DFT results

[B3LYP-D4/C-PCM] transition state in the aqueous cleavage of the Ge-Si bond of GeH2(SiH3)-SiH3 (a cluster model of SiGe) by H3PO4, 3 further explicit waters, etchant at 1 mol/L, direct path with no adduct; at this point: Ge-O forms, Ge-Si breaks and 3 H transfers: length of the Ge–Si bond to the leaving group = 3.155 Å, imag. freq. (abs. value) = 548 cm-1, Ge···O distance for the bond being formed = 1.966 Å, attack angle relative to the bond to the leaving group = 173 °
[B3LYP-D4/C-PCM] the third transition state in the aqueous cleavage of the Ge-Si bond of Ge(SiH3)(OH)2-SiH3 (a cluster model of SiGe) by HF2⁻, no further explicit waters, etchant at 1 mol/L, associative path; at this point: 2 H transfers: length of the Ge–Si bond to the leaving group = 4.076 Å, imag. freq. (abs. value) = 815 cm-1
[B3LYP-D4/C-PCM] first intermediate in the aqueous oxidation of the Ge-Si bond of Ge(SiH3)(OH)2-SiH3 (a cluster model of SiGe) by H2O2 with HF, 3 further explicit waters, etchant at 1 mol/L, its parts already together, multistep oxidation; at this point: adduct: length of the Ge–Si bond to the leaving group = 2.390 Å, new Ge–F bond length = 2.268 Å, angle between the newly bound group and the leaving group at the reaction center = 78 °
[B3LYP-D4/C-PCM] first intermediate of Ge–Si bond scission in GeH(SiH3)F-SiH3 (SiGe cluster model) by aqueous HF2⁻, 3 further explicit waters, etchant at 1 mol/L, associative path; at this point: adduct: length of the Ge–Si bond to the leaving group = 2.388 Å
[B3LYP-D4/C-PCM] second transition state in the aqueous oxidation of the Ge-Si bond of Ge(GeH3)2(OH)-SiH3 (a cluster model of SiGe) by H2O2, 3 further explicit waters, etchant at 1 mol/L, multistep oxidation; at this point: Ge-O forms, Ge-Si breaks, O-O breaks and 2 H transfers: length of the Ge–Si bond to the leaving group = 2.786 Å, imag. freq. (abs. value) = 370 cm-1, Ge···O distance for the bond being formed = 2.743 Å, attack angle relative to the bond to the leaving group = 36 °
[B3LYP-D4/C-PCM] second transition state in the aqueous oxidation of the Ge-Si bond of Ge(GeH3)(SiH3)(OH)-SiH3 (a cluster model of SiGe) by peracetic acid, 3 further explicit waters, etchant at 1 mol/L, multistep oxidation; at this point: H transfer: length of the Ge–Si bond to the leaving group = 2.415 Å, imag. freq. (abs. value) = 474 cm-1
[B3LYP-D4/C-PCM] second intermediate in the aqueous oxidation of the Ge-Si bond of Ge(OSiH3)2(SiH3)-SiH3 (a cluster model of SiGe under its native oxide) by HO2⁻, 3 further explicit waters, etchant at 1 mol/L, multistep oxidation; at this point: with the bond broken and nothing in its place: length of the Ge–Si bond to the leaving group = 5.279 Å
[B3LYP-D4/C-PCM] TS3 for Ge–Si bond cleavage in GeH(SiH3)F-SiH3 (SiGe cluster model) by aqueous HF2⁻, 3 further explicit waters, etchant at 1 mol/L, associative path; at this point: Ge-F forms and 2 H transfers: length of the Ge–Si bond to the leaving group = 3.800 Å, imag. freq. (abs. value) = 118 cm-1, Ge···F distance for the bond being formed = 2.457 Å, attack angle relative to the bond to the leaving group = 87 °
[B3LYP-D4/C-PCM] second intermediate in the aqueous oxidation of the Ge-Si bond of Ge(SiH3)(OH)2-SiH3 (a cluster model of SiGe) by HO2⁻, 3 further explicit waters, etchant at 1 mol/L, multistep oxidation; at this point: with the bond whole: length of the Ge–Si bond to the leaving group = 2.441 Å
[B3LYP-D4/C-PCM] first intermediate in the aqueous oxidation of the Ge-Si bond of Ge(SiH3)(OH)2-SiH3 (a cluster model of SiGe) by H2O2, 6 further explicit waters, etchant at 1 mol/L, multistep oxidation; at this point: with the bond whole: length of the Ge–Si bond to the leaving group = 2.965 Å
[ωB97X-D3(BJ)] gaseous Ge(SiCl3)Cl3⁻, doublet, anion of: trichloro(trichlorosilyl)germane: R_Ge–Si = 2.393 Å, minimum Ge–Cl distance between central atom and ligand = 2.212 Å, longest Ge–Cl distance from the central atom to a ligand = 2.351 Å, smallest angle subtended at germanium by two bonded chlorine atoms = 102 °, maximum Cl–Ge–Cl valence angle = 154 °, narrowest Cl–Ge–Si angle = 94 °
[B3LYP-D4/C-PCM] second intermediate in the aqueous cleavage of the Ge-Si bond of Ge(SiH3)(OH)2-SiH3 (a cluster model of SiGe) by F⁻, 3 further explicit waters, etchant at 1 mol/L, associative path; at this point: with the bond broken and a new group on the center: length of the Ge–Si bond to the leaving group = 4.103 Å, new Ge–F bond length = 1.821 Å, angle between the newly bound group and the leaving group at the reaction center = 108 °
[B3LYP-D4/C-PCM] TS3 for Ge–Si bond cleavage in Ge(OH)2F-SiH3 (SiGe cluster model) by aqueous HF2⁻, 3 further explicit waters, etchant at 1 mol/L, associative path; at this point: Ge-Si breaks: length of the Ge–Si bond to the leaving group = 3.552 Å, imag. freq. (abs. value) = 120 cm-1
[B3LYP-D4/C-PCM] third intermediate in the aqueous oxidation of the Ge-Si bond of Ge(OH)3-SiH3 (a cluster model of SiGe) by HO2⁻, 3 further explicit waters, etchant at 1 mol/L, multistep oxidation; at this point: with the bond broken and nothing in its place: length of the Ge–Si bond to the leaving group = 4.840 Å
[B3LYP-D4/C-PCM] reaction intermediate for cleavage of the Ge–Si bond in Ge(SiH3)(OH)2-SiH3 (SiGe cluster model) by H3PO4 in aqueous solution, 3 further explicit waters, etchant at 1 mol/L, direct path with no adduct; at this point: with the bond broken and a new group on the center: length of the Ge–Si bond to the leaving group = 3.744 Å
[B3LYP-D4/C-PCM] second transition state of Ge-Si bond breaking during aqueous etching of SiGe with HF (modeled by the Ge(OH)2F-SiH3 cluster), 3 further explicit waters, etchant at 1 mol/L, associative path; at this point: Ge-Si breaks and H transfer: length of the Ge–Si bond to the leaving group = 2.660 Å, imag. freq. (abs. value) = 1185 cm-1
[B3LYP-D4/C-PCM] first transition state encountered when aqueous F⁻ breaks the Ge-Si bond of Ge(SiH3)F2-SiH3 (a cluster representing SiGe), 3 further explicit waters, etchant at 1 mol/L, associative path; at this point: Ge-F forms: length of the Ge–Si bond to the leaving group = 2.395 Å, imag. freq. (abs. value) = 46 cm-1, Ge···F distance for the bond being formed = 3.372 Å, attack angle relative to the bond to the leaving group = 83 °
[B3LYP-D4/C-PCM] intermediate in the aqueous oxidation of the Ge-Si bond of Ge(OSiH3)(SiH3)2-SiH3 (a cluster model of SiGe under its native oxide) by peracetic acid, 3 further explicit waters, etchant at 1 mol/L, multistep oxidation; at this point: with the bond whole: length of the Ge–Si bond to the leaving group = 2.415 Å
[B3LYP-D4/C-PCM] first intermediate in the aqueous oxidation of the Ge-Si bond of Ge(SiH3)2(OH)-SiH3 (a cluster model of SiGe) by H2O2, 3 further explicit waters, etchant at 1 mol/L, multistep oxidation; at this point: with the bond whole: length of the Ge–Si bond to the leaving group = 2.936 Å
[B3LYP-D4/C-PCM] 1st TS for Ge-Si cleavage with H2F3⁻(aq) as the etching species and the Ge(SiH3)(OH)2-SiH3 cluster standing in for SiGe, 3 further explicit waters, etchant at 1 mol/L, direct path with no adduct; at this point: Ge-F forms, Ge-Si breaks and H transfer: length of the Ge–Si bond to the leaving group = 3.638 Å, imag. freq. (abs. value) = 38 cm-1, Ge···F distance for the bond being formed = 1.813 Å, attack angle relative to the bond to the leaving group = 159 °
[B3LYP-D4/C-PCM] second transition state in the aqueous oxidation of the Ge-Si bond of Ge(SiH3)(OH)2-SiH3 (a cluster model of SiGe) by H2O2 with NH3, 3 further explicit waters, etchant at 1 mol/L, its parts already together, multistep oxidation; at this point: Ge-Si breaks: length of the Ge–Si bond to the leaving group = 2.890 Å, imag. freq. (abs. value) = 34 cm-1
[B3LYP-D4/C-PCM] second saddle point on the path by which water cleaves the Ge–Si bond of the SiGe model compound Ge(SiH3)F2-SiH3 in aqueous solution, 3 further explicit waters, in pure water, direct path with no adduct; at this point: 2 H transfers: length of the Ge–Si bond to the leaving group = 4.048 Å, imag. freq. (abs. value) = 258 cm-1
[B3LYP-D4/C-PCM] third transition state in the aqueous cleavage of the Ge-Si bond of Ge(OH)2F-SiH3 (a cluster model of SiGe) by F⁻, 3 further explicit waters, etchant at 1 mol/L, associative path; at this point: H transfer: length of the Ge–Si bond to the leaving group = 4.156 Å, imag. freq. (abs. value) = 130 cm-1
[B3LYP-D4/C-PCM] fourth transition state in the aqueous cleavage of the Ge-Si bond of GeH2(OH)-SiH3 (a cluster model of SiGe) by F⁻, 3 further explicit waters, etchant at 1 mol/L, associative path; at this point: H transfer: length of the Ge–Si bond to the leaving group = 4.361 Å, imag. freq. (abs. value) = 1050 cm-1